Calculated properties

Formula & Symmetry & System & Method & Remark & Result \\
\hline
SiC & F$\bar{4}$3m & P substituting for C at the Si core of a 30° Shockley partial, Burgers vector 1/6⟨112⟩, line along ⟨110⟩, glide plane (111), core structure: glide set, with its core atoms paired along the line, one defect per 12.3 Å of line & HSE06 on r2SCAN geometries & the same calculation in r2SCAN missed its lab check in Si & binding energy to the dislocation in charge state +1 (positive = attractive) 0.97 eV \\
GaAs & F$\bar{4}$3m & bismuth on the arsenic site at the undissociated screw dislocation, Burgers vector 1/2⟨110⟩, line along ⟨110⟩, core structure: glide set, reconstructed with a double period, one defect per 16.0 Å of line & r²SCAN & this method missed its lab check in Si & binding energy to the dislocation (positive = attractive) at a Fermi level 0.14 eV above the VBM 0.52 eV; binding energy to the dislocation (positive = attractive) at a Fermi level 0.79 eV above the VBM 0.52 eV \\
InP & F$\bar{4}$3m & F_i at the P-terminated core of the 90° Shockley partial, Burgers vector 1/6⟨112⟩, line along ⟨110⟩, glide plane (111), core structure: glide set, with the double-period reconstruction, one defect per 16.7 Å of line & dielectric-dependent r2SCAN hybrid on r2SCAN geometries & the same calculation in r2SCAN missed its lab check in Si; includes the potential of a charged line, which depends on the cell & binding energy to the dislocation in charge state -1 (positive = attractive) 0.83 eV \\